Simulation summary

## one Ir atom on free-standing monolayer 1H-MoTe2 with O in place of one Te of the upper face
rev-vdW-DF2 on r2SCAN+rVV10 geometries results
remark: the same calculation in r2SCAN+rVV10 missed its lab check
binding energy (at its deepest site, against the free atom, positive if bound): 5.09 eV
energy relative to an adatom on the pristine sheet (at its deepest site): -1.43 eV